Al4NiYSi2 (space group R-3m) by r²SCAN → mass density 3.576 g/cm³, average nearest-neighbour interatomic distance 2.505 Å, cell parameter a 4.047 Å, c-axis length 30.61 Å, average of the 7 shortest interatomic distances from the Si site 2.710 Å
CsCl-type AlFe, +1.6% (111) biaxial strain, out-of-plane dimension fixed by GGA-PBEsol → net magnetization 0.36 Bohr magnetons per atom
CuPdTi4 (space group I422) by EAM (force field) → mean atomic volume 16.9 Å3/atom
ordered In0.4Al0.6P (space group R3m), +1.5% (10-10) biaxial strain by GFN1-xTB (tight binding) → elastic strain energy 3.887 meV atom⁻¹, average of the two in-plane principal stresses (tension taken as positive) 1.783 GPa